Computed values

Crystal	System	Method	Remark	Result
the aqueous cleavage of the Si-H bond of Si(SiH3)(CH3)(OH)-H (a cluster model of silicon with carbon) by water	3 further explicit waters, in pure water, associative path	ωB97M-V/SMD//B3LYP-D4	this method missed its lab check	Eel(reactant complex) − Eel(separated reactants) -29.9 kJ/mol; electronic energy ΔE of transition state 1 (hydrogen transfer and Si–O bond formation) referenced to the free reactants 56.2 kJ/mol; electronic energy ΔE of the addition intermediate referenced to the free reactants 56.0 kJ/mol; electronic energy of the second transition state relative to the separated reactants (Si-H breaks and 2 H transfers) 80.4 kJ/mol; electronic energy of the product complex relative to the isolated reactants -89.6 kJ/mol
Si–Si bond rupture on H₂O attack in aqueous medium (silicon represented by the cluster Si(SiH3)2(OH)–SiH3)	no further explicit waters, etchant at 1 mol/L, direct path with no adduct	ωB97M-V/SMD//B3LYP-D4	this method missed its lab check; a structure keeps a stray imaginary mode	Eel(reactant complex) − Eel(separated reactants) -20.7 kJ/mol
the aqueous cleavage of the Si-O bond of Si(OH)3-OTi(OH)3 (a cluster model of a silicate of Ti) by HF	3 further explicit waters, etchant at 1 mol/L, associative path	ωB97M-V/SMD//B3LYP-D4	this method missed its lab check; includes the metal's uptake of water; the metal may hold too few waters; forms with a further bridge, which can be much lower, were left out	Eel(reactant complex) − Eel(separated reactants) -57.6 kJ/mol; electronic energy of TS1 (Si–F bond formation) relative to the isolated reactants -23.8 kJ/mol; electronic energy of intermediate 1 (adduct) referenced to the infinitely separated reactants -52.2 kJ/mol; electronic energy ΔE of the second TS (transfer of H) measured from the separated reactants -21.4 kJ/mol; electronic energy change on forming the second intermediate (an adduct) from the isolated reactants -34.8 kJ/mol; relative electronic energy of TS3 (Si-O scission, separated reactants set to zero) -28.9 kJ/mol
aqueous Si-Si bond breaking by H2O with the aid of 1,2-diaminoethane for silicon modeled as a SiH2(SiH3)-SiH3 cluster	microsolvated by 3 extra waters, 1 mol/L etchant, associative route	ωB97M-V/SMD//B3LYP-D4	this method missed its lab check	Eel(reactant complex) − Eel(separated reactants) -24.7 kJ/mol; electronic energy ΔE of transition state 1 (hydrogen transfer and Si–O bond formation) referenced to the free reactants 16.9 kJ/mol; electronic energy of intermediate 1 (adduct) referenced to the infinitely separated reactants 0.1 kJ/mol; ΔEel(TS2, Si–Si cleavage) vs. separated reactants 16.1 kJ/mol; ΔE_elec of INT2 (bond broken, new group on the center) vs. separated reactants 8.3 kJ/mol; E_elec(TS3, H transfer) − ΣE_elec(isolated reactants) 12.3 kJ/mol
the aqueous cleavage of the Si-Si bond of SiH(OSiH3)2-SiH3 (a cluster model of silicon's native oxide) by HF	3 further explicit waters, etchant at 1 mol/L, associative path	ωB97M-V/SMD//B3LYP-D4	this method missed its lab check	Eel(reactant complex) − Eel(separated reactants) -22.3 kJ/mol; TS1 electronic energy relative to infinitely separated reactants (Si-F bond forming, 2 H transfers) -11.7 kJ/mol; electronic energy of intermediate 1 (adduct) referenced to the infinitely separated reactants -16.8 kJ/mol; ΔEel(TS2, Si–Si cleavage) vs. separated reactants 25.4 kJ/mol; ΔE_elec of INT2 (bond broken, new group on the center) vs. separated reactants 13.4 kJ/mol; electronic energy of TS3 (2 H transfers) relative to the separated reactants 14.1 kJ/mol
the aqueous cleavage of the Si-Si bond of SiH(OH)-SiH2 in the ring SiH(OH)(SiH2)3 (a cluster model of amorphous silicon) by water	3 further explicit waters, in pure water, direct path with no adduct	ωB97M-V/SMD//B3LYP-D4	this method missed its lab check	Eel(reactant complex) − Eel(separated reactants) -29.2 kJ/mol; electronic energy of the first transition state relative to the separated reactants (Si-O forms, Si-Si breaks and H transfer) 20.7 kJ/mol; relative electronic energy of the bond-cleaved intermediate with a new group on the central atom (separated reactants as zero) -24.9 kJ/mol; electronic energy of the second saddle point (2 H transferred) relative to the separated-reactant asymptote -11.6 kJ/mol; electronic energy of the product complex relative to the isolated reactants -170.2 kJ/mol
the aqueous cleavage of the Ge-Si bond of GeHF2-SiH3 (a cluster model of SiGe) by water	3 further explicit waters, in pure water, associative path	ωB97M-V/SMD//B3LYP-D4	this method missed its lab check	Eel(reactant complex) − Eel(separated reactants) -28.7 kJ/mol; electronic energy ΔE of transition state 1 (hydrogen transfer and Ge–O bond formation) referenced to the free reactants 17.8 kJ/mol; electronic energy ΔE of the addition intermediate referenced to the free reactants -17.7 kJ/mol; electronic energy of TS2 (Ge-Si bond cleavage and H transfer) relative to the separated reactants 129.7 kJ/mol; electronic energy of the product complex relative to the isolated reactants -49.0 kJ/mol
aqueous cleavage of the Sb-O bond of Sb(OH)2-OSb(OH)2 (a cluster model of the native oxide of a III-V compound of Sb) by HF	microsolvated by 3 extra waters, 1 mol/L etchant, associative route	ωB97M-V/SMD//B3LYP-D4	this method missed its lab check	Eel(reactant complex) − Eel(separated reactants) -45.5 kJ/mol; TS1 electronic energy relative to infinitely separated reactants (Sb-F bond forming, 2 H transfers) -26.9 kJ/mol; electronic energy of intermediate 1 (adduct) referenced to the infinitely separated reactants -33.3 kJ/mol; electronic energy of the second saddle point (2 H transferred) relative to the separated-reactant asymptote -20.4 kJ/mol; electronic energy change on forming the second intermediate (an adduct) from the isolated reactants -61.1 kJ/mol; electronic energy of the product complex relative to the isolated reactants -55.9 kJ/mol
SiH(GeH3)F-H + H2O (aqueous Si-H cleavage, SiGe cluster model)	+3 explicit H2O, pure H2O, associative	ωB97M-V/SMD//B3LYP-D4	this method missed its lab check	Eel(reactant complex) − Eel(separated reactants) -25.7 kJ/mol; TS1 electronic energy relative to infinitely separated reactants (Si-O bond forming, 2 H transfers) 18.7 kJ/mol; electronic energy ΔE of the addition intermediate referenced to the free reactants 18.5 kJ/mol; ΔE‡_elec (separated reactants → TS2, Si–H bond rupture with H transfer) 41.5 kJ/mol; electronic energy of the product complex relative to the isolated reactants -88.0 kJ/mol
aqueous cleavage of the Si-O bond of Si(OH)2F-OSiH3 (a cluster model of SiO2) by water (helped by NH4⁺)	microsolvated by 3 extra waters, 1 mol/L etchant, associative route	ωB97M-V/SMD//B3LYP-D4	this method missed its lab check	Eel(reactant complex) − Eel(separated reactants) -52.2 kJ/mol; electronic energy of TS1 (Si–O bond formation) relative to the isolated reactants -21.1 kJ/mol; electronic energy of intermediate 1 (adduct) referenced to the infinitely separated reactants -35.8 kJ/mol; electronic energy ΔE of the second TS (transfer of H) measured from the separated reactants -21.4 kJ/mol; electronic energy change on forming the second intermediate (an adduct) from the isolated reactants -18.4 kJ/mol; E_elec(TS3, H transfer) − ΣE_elec(isolated reactants) -15.1 kJ/mol
P-O bond-breaking step in PSG wet etching by water alone (cluster model PO(OH)2-OPO(OH)2)	direct pathway with no adduct intermediate, in pure water, 3 extra water molecules treated explicitly	ωB97M-V/SMD//B3LYP-D4	this method missed its lab check	Eel(reactant complex) − Eel(separated reactants) -97.5 kJ/mol; electronic energy of the transition state relative to the separated reactants (P-O forms, P-O breaks and 3 H transfers) 8.3 kJ/mol; electronic energy of the product complex relative to the isolated reactants -114.9 kJ/mol
the aqueous cleavage of the Si-O bond of Si(OH)3-OAl(OH)2(H2O) (a cluster model of a silicate of Al) by F⁻	3 further explicit waters, etchant at 1 mol/L, associative path	ωB97M-V/SMD//B3LYP-D4	this method missed its lab check; includes the metal's uptake of water; the metal may hold too few waters; forms with a further bridge, which can be much lower, were left out	Eel(reactant complex) − Eel(separated reactants) -101.3 kJ/mol; electronic energy of TS1 (Si–F bond formation) relative to the isolated reactants -30.5 kJ/mol; electronic energy ΔE of the addition intermediate referenced to the free reactants -86.0 kJ/mol; ΔE_elec of the Si–O bond-breaking transition state TS2 vs. separated reactants -75.6 kJ/mol; electronic energy of the product complex relative to the isolated reactants -89.9 kJ/mol
H3O⁺-assisted cleavage of the Hf–O bond by HF in water for the Hf(OH)3-OHf(OH)3 cluster model of HfO2	1 M pre-complexed etchant, +3 explicit H2O, new metal-ligand bond forms first	ωB97M-V/SMD//B3LYP-D4	this method missed its lab check; includes the metal's uptake of water; the metal may hold too few waters; forms with a further bridge, which can be much lower, were left out	Eel(reactant complex) − Eel(separated reactants) -244.5 kJ/mol; electronic energy of TS1 (Hf–F bond formation) relative to the isolated reactants -215.5 kJ/mol; relative electronic energy of the intermediate with the bond uncleaved and a new ligand other than water at the metal center (separated reactants = 0) -289.1 kJ/mol; ΔE_elec of the Hf–O bond-breaking transition state TS2 vs. separated reactants -224.7 kJ/mol; electronic energy of the product complex relative to the isolated reactants -255.9 kJ/mol
aqueous cleavage of the Si-H bond of SiH(SiH3)2-H (a cluster model of silicon) by water (helped by ethylenediamine)	microsolvated by 3 extra waters, 1 mol/L etchant, associative route	ωB97M-V/SMD//B3LYP-D4	this method missed its lab check	Eel(reactant complex) − Eel(separated reactants) -24.3 kJ/mol; electronic energy of TS1 (Si–O bond formation) relative to the isolated reactants 10.4 kJ/mol; electronic energy ΔE of the addition intermediate referenced to the free reactants 1.8 kJ/mol; ΔE‡_elec (separated reactants → TS2, Si–H bond rupture with H transfer) 41.2 kJ/mol; electronic energy of the product complex relative to the isolated reactants -63.4 kJ/mol
splitting of the germanium–hydrogen bond of Ge(SiH3)(OH)2–H (a cluster mimicking SiGe) by the HF2⁻ anion in water	microsolvated by 3 extra waters, 1 mol/L etchant, associative route	ωB97M-V/SMD//B3LYP-D4	this method missed its lab check	Eel(reactant complex) − Eel(separated reactants) -47.7 kJ/mol; electronic energy ΔE of transition state 1 (hydrogen transfer and Ge–F bond formation) referenced to the free reactants -11.1 kJ/mol; electronic energy ΔE of the addition intermediate referenced to the free reactants -27.5 kJ/mol; ΔE‡_elec (separated reactants → TS2, Ge–H bond rupture with H transfer) 47.9 kJ/mol; electronic energy of the product complex relative to the isolated reactants -73.9 kJ/mol
H3PO4-promoted Si–N hydrolysis of the silicon nitride model cluster Si(NH2)F2-NHSiH3 in water	microsolvated by 3 extra waters, 1 mol/L etchant, associative route	ωB97M-V/SMD//B3LYP-D4	this method missed its lab check	Eel(reactant complex) − Eel(separated reactants) -29.0 kJ/mol; electronic energy of TS1 (Si–O bond formation) relative to the isolated reactants -21.8 kJ/mol; electronic energy of intermediate 1 (adduct) referenced to the infinitely separated reactants -90.0 kJ/mol; ΔEel(TS2, Si–O formation) vs. separated reactants -72.8 kJ/mol; electronic energy change on forming the second intermediate (an adduct) from the isolated reactants -101.5 kJ/mol; electronic energy of TS3 (2 H transfers) relative to the separated reactants -75.9 kJ/mol
Si–O bond cleavage in the silicon oxynitride cluster model Si(NH2)3-OSiH3 by HF in aqueous solution	microsolvated by 3 extra waters, 1 mol/L etchant, associative route	ωB97M-V/SMD//B3LYP-D4	this method missed its lab check	Eel(reactant complex) − Eel(separated reactants) -52.9 kJ/mol; electronic energy ΔE of transition state 1 (hydrogen transfer and Si–O bond formation) referenced to the free reactants -44.4 kJ/mol; electronic energy of intermediate 1 (adduct) referenced to the infinitely separated reactants -72.6 kJ/mol; electronic energy of the second saddle point (2 H transferred) relative to the separated-reactant asymptote -66.9 kJ/mol; electronic energy change on forming the second intermediate (an adduct) from the isolated reactants -134.7 kJ/mol; E_elec of the Si–F bond-forming transition state TS3 relative to the sum of the isolated reactant energies -89.8 kJ/mol
aqueous cleavage of the Si-N bond of Si(NH2)-NH at a corner of the cage Si4(NH)6, whose other corners bear H (a cluster model of silicon nitride) by water	+3 explicit H2O, pure H2O, associative	ωB97M-V/SMD//B3LYP-D4	this method missed its lab check	Eel(reactant complex) − Eel(separated reactants) -43.0 kJ/mol; electronic energy ΔE of transition state 1 (hydrogen transfer and Si–O bond formation) referenced to the free reactants 26.0 kJ/mol; electronic energy ΔE of the addition intermediate referenced to the free reactants -26.1 kJ/mol; ΔE_elec of the Si–N bond-breaking transition state TS2 vs. separated reactants -16.2 kJ/mol; electronic energy of the product complex relative to the isolated reactants -128.9 kJ/mol
V–O bond cleavage in VO(OH)2-OVO(OH)2 (a cluster model of V2O5) by HCl in aqueous solution	1 M pre-complexed etchant, +3 explicit H2O, new metal-ligand bond forms first	ωB97M-V/SMD//B3LYP-D4	this method missed its lab check; includes the metal's uptake of water; the metal may hold too few waters; forms with a further bridge, which can be much lower, were left out	Eel(reactant complex) − Eel(separated reactants) -50.3 kJ/mol; electronic energy ΔE of transition state 1 (hydrogen transfer and V–Cl bond formation) referenced to the free reactants 8.8 kJ/mol; relative electronic energy of the intermediate with the bond uncleaved and a new ligand other than water at the metal center (separated reactants = 0) -31.1 kJ/mol; ΔE_elec of the V–O bond-breaking transition state TS2 vs. separated reactants -20.2 kJ/mol; electronic energy of the product complex relative to the isolated reactants -41.5 kJ/mol
peracetic acid oxidation of the Ge–Ge bond of the Ge model cluster Ge(OH)3–GeH3 in water	3 extra explicit H2O, [etchant] = 1 M, multistep oxidation pathway	ωB97M-V/SMD//B3LYP-D4	this method missed its lab check	Eel(reactant complex) − Eel(separated reactants) -46.6 kJ/mol; electronic energy of TS1 (Ge–O bond formation) relative to the isolated reactants 9.0 kJ/mol; electronic energy ΔE of the addition intermediate referenced to the free reactants -1.9 kJ/mol; electronic energy of the second transition state relative to the separated reactants (Ge-O forms, Ge-Ge breaks and O-O breaks) 50.1 kJ/mol; electronic energy of the product complex relative to the isolated reactants -423.9 kJ/mol
Si–O bond cleavage by aqueous F⁻ in the low-k organosilicate cluster model Si(CH3)3-OSiH3	microsolvated by 3 extra waters, 1 mol/L etchant, associative route	ωB97M-V/SMD//B3LYP-D4	this method missed its lab check	Eel(reactant complex) − Eel(separated reactants) -27.7 kJ/mol; electronic energy of TS1 (Si–F bond formation) relative to the isolated reactants 16.1 kJ/mol; electronic energy ΔE of the addition intermediate referenced to the free reactants 3.9 kJ/mol; ΔE_elec of the Si–O bond-breaking transition state TS2 vs. separated reactants 8.8 kJ/mol; electronic energy of the product complex relative to the isolated reactants -3.0 kJ/mol
the aqueous cleavage of the W-O bond of WO2(OH)-OWO2OH (a cluster model of WO3) by HF2⁻ with NH4⁺	3 further explicit waters, etchant at 1 mol/L, its parts already together, a path on which the metal first binds the new group	ωB97M-V/SMD//B3LYP-D4	this method missed its lab check; includes the metal's uptake of water; the metal may hold too few waters; forms with a further bridge, which can be much lower, were left out	Eel(reactant complex) − Eel(separated reactants) -116.8 kJ/mol; electronic energy of TS1 (W–F bond formation) relative to the isolated reactants -71.5 kJ/mol; electronic energy of intermediate I1 (bond retained, non-aqua ligand newly attached to the metal) measured from the separated-reactant limit -118.8 kJ/mol; electronic energy of the second transition state relative to the separated reactants (W-F forms and H transfer) -108.0 kJ/mol; electronic energy change from separated reactants to the second intermediate, in which the metal has gained a ligand other than water and the bond is still intact -159.0 kJ/mol; relative electronic energy of TS3 (W-O scission, separated reactants set to zero) -107.3 kJ/mol
Si–O bond cleavage in Si(OH)2F-OSiH3 (a cluster model of SiO2) by HF in aqueous solution	no further explicit waters, etchant at 1 mol/L, associative path	ωB97M-V/SMD//B3LYP-D4	this method missed its lab check	Eel(reactant complex) − Eel(separated reactants) -25.0 kJ/mol; electronic energy ΔE of transition state 1 (hydrogen transfer and Si–F bond formation) referenced to the free reactants 47.4 kJ/mol; electronic energy of intermediate 1 (adduct) referenced to the infinitely separated reactants -46.3 kJ/mol; electronic energy ΔE of the second TS (transfer of H) measured from the separated reactants 57.3 kJ/mol; electronic energy change on forming the second intermediate (an adduct) from the isolated reactants -27.7 kJ/mol; electronic energy of the product complex relative to the isolated reactants -40.3 kJ/mol
Al–O bond cleavage in Al(OH)2(H2O)-OAl(OH)2(H2O) (a cluster model of Al2O3) by H3PO4 in aqueous solution	explicit solvation by 3 further H2O, 1 mol dm⁻³ etchant, mechanism in which the metal first coordinates the new ligand	ωB97M-V/SMD//B3LYP-D4	this method missed its lab check; includes the metal's uptake of water; the metal may hold too few waters; forms with a further bridge, which can be much lower, were left out	Eel(reactant complex) − Eel(separated reactants) -107.9 kJ/mol; electronic energy of TS1 (Al–O bond formation) relative to the isolated reactants -73.3 kJ/mol; relative electronic energy of the intermediate with the bond uncleaved and a new ligand other than water at the metal center (separated reactants = 0) -149.3 kJ/mol; ΔE_elec of the Al–O bond-breaking transition state TS2 vs. separated reactants -92.2 kJ/mol; electronic energy of the product complex relative to the isolated reactants -110.9 kJ/mol
Si-Ge bond oxidation by HO2⁻(aq) (Si(OSiH3)2(GeH3)-GeH3 cluster, model for SiGe under native oxide)	3 extra explicit H2O, [etchant] = 1 M, multistep oxidation pathway	ωB97M-V/SMD//B3LYP-D4	this method missed its lab check	Eel(reactant complex) − Eel(separated reactants) -32.7 kJ/mol; electronic energy ΔE of the addition intermediate referenced to the free reactants -82.2 kJ/mol; electronic energy of the second transition state relative to the separated reactants (Ge-O forms, Si-Ge breaks and O-O breaks) -56.4 kJ/mol; electronic energy of the product complex relative to the isolated reactants -539.3 kJ/mol
SiON wet-etch step in which F⁻ cleaves the Si-O bond of the model cluster Si(NH2)3-OSiH3 in water	microsolvated by 3 extra waters, 1 mol/L etchant, associative route	ωB97M-V/SMD//B3LYP-D4	this method missed its lab check	Eel(reactant complex) − Eel(separated reactants) -38.8 kJ/mol; electronic energy of TS1 (Si–F bond formation) relative to the isolated reactants -15.8 kJ/mol; electronic energy ΔE of the addition intermediate referenced to the free reactants -47.5 kJ/mol; ΔE_elec of the Si–O bond-breaking transition state TS2 vs. separated reactants 3.2 kJ/mol; electronic energy of the product complex relative to the isolated reactants -67.6 kJ/mol
aqueous cleavage of the Si-O bond of Si(CH3)2(OSi(CH3)3)-OSi(CH3)3 by OH⁻	microsolvated by 3 extra waters, 1 mol/L etchant, associative route	ωB97M-V/SMD//B3LYP-D4	this method missed its lab check	Eel(reactant complex) − Eel(separated reactants) -37.1 kJ/mol; electronic energy of TS1 (Si–O bond formation) relative to the isolated reactants 6.4 kJ/mol; electronic energy ΔE of the addition intermediate referenced to the free reactants -6.4 kJ/mol; ΔE_elec of the Si–O bond-breaking transition state TS2 vs. separated reactants 3.2 kJ/mol; electronic energy of the product complex relative to the isolated reactants -53.8 kJ/mol
acid-assisted hydrolytic rupture of the Si–Cl bond in SiH2(SiH3)–Cl (a cluster mimicking halogen-etched silicon) by the H3O⁺ ion in aqueous media	microsolvated by 3 extra waters, 1 mol/L etchant, associative route	ωB97M-V/SMD//B3LYP-D4	this method missed its lab check; probably too high, as the hydronium must stay beside the bond	Eel(reactant complex) − Eel(separated reactants) -21.6 kJ/mol; electronic energy ΔE of the addition intermediate referenced to the free reactants -15.7 kJ/mol; electronic energy of TS2 (Si-Cl bond cleavage and H transfer) relative to the separated reactants 3.7 kJ/mol; electronic energy of the product complex relative to the isolated reactants -10.8 kJ/mol
attack of H2SO4(aq) that breaks the Si–N bond of Si(OH)3-N(SiH3)2 (a cluster representing silicon nitride)	associative reaction path, 1 M etchant as a preformed complex, 3 added explicit waters	ωB97M-V/SMD//B3LYP-D4	this method missed its lab check	Eel(reactant complex) − Eel(separated reactants) -55.3 kJ/mol; electronic energy ΔE of transition state 1 (hydrogen transfer and Si–O bond formation) referenced to the free reactants -29.0 kJ/mol; electronic energy ΔE of the addition intermediate referenced to the free reactants -55.1 kJ/mol; ΔE_elec of the Si–N bond-breaking transition state TS2 vs. separated reactants -40.5 kJ/mol; electronic energy of the product complex relative to the isolated reactants -67.5 kJ/mol
aqueous cleavage of the Ga-O bond of Ga(OH)2(H2O)-OZn(OH)(H2O)2 (a cluster model of an oxide of In, Ga, Zn or Sn, such as IGZO or ITO) by HF with H3O⁺	1 M pre-complexed etchant, +3 explicit H2O, new metal-ligand bond forms first	ωB97M-V/SMD//B3LYP-D4	this method missed its lab check; includes the metal's uptake of water; the metal may hold too few waters; forms with a further bridge, which can be much lower, were left out	Eel(reactant complex) − Eel(separated reactants) -159.8 kJ/mol; electronic energy of TS1 (Ga–F bond formation) relative to the isolated reactants -132.4 kJ/mol; relative electronic energy of the intermediate with the bond uncleaved and a new ligand other than water at the metal center (separated reactants = 0) -185.9 kJ/mol; electronic energy of TS2 (Ga-O bond cleavage and H transfer) relative to the separated reactants -114.1 kJ/mol; electronic energy of the product complex relative to the isolated reactants -169.3 kJ/mol
aqueous cleavage of the Si-Si bond of SiH3-SiH3 (a cluster model of silicon) by F⁻ with NH4⁺	associative reaction path, 1 M etchant as a preformed complex, 3 added explicit waters	ωB97M-V/SMD//B3LYP-D4	this method missed its lab check	Eel(reactant complex) − Eel(separated reactants) -19.3 kJ/mol; electronic energy of TS1 (Si–F bond formation) relative to the isolated reactants 7.9 kJ/mol; electronic energy of intermediate 1 (adduct) referenced to the infinitely separated reactants -1.3 kJ/mol; ΔE_elec of INT2 (bond broken, new group on the center) vs. separated reactants 34.9 kJ/mol; electronic energy of the third intermediate relative to the separated reactants (with the bond broken and a new group on the center) 33.5 kJ/mol; electronic energy change from the separated reactants to the fourth transition state (transfer of hydrogen) 45.1 kJ/mol
wet-etch step in which aqueous OH⁻ breaks the Si-H bond in silicon native oxide (modeled as the cluster Si(OSiH3)(SiH3)2-H)	microsolvated by 3 extra waters, 1 mol/L etchant, associative route	ωB97M-V/SMD//B3LYP-D4	this method missed its lab check	Eel(reactant complex) − Eel(separated reactants) -24.3 kJ/mol; electronic energy ΔE of transition state 1 (hydrogen transfer and Si–O bond formation) referenced to the free reactants -29.5 kJ/mol; electronic energy ΔE of the addition intermediate referenced to the free reactants -69.8 kJ/mol; electronic energy of the second transition state relative to the separated reactants (Si-H breaks and 2 H transfers) -22.9 kJ/mol; electronic energy of the product complex relative to the isolated reactants -128.4 kJ/mol